DFT results

We ran AM05 on substitutional Zn on the B site (next to 1 F and 3 O) in BiB2O4F in P32 (site fraction 1/6) and found that its total spin magnetic moment of the cell is 1 μB and its maximum local spin moment is 0.472 μB.